According to r²SCANh, VCd₈GaSn₄Ge₂P₁₆ [I4̄, tetragonal] (NSP calculation) has a density of 4.66 g/cm3.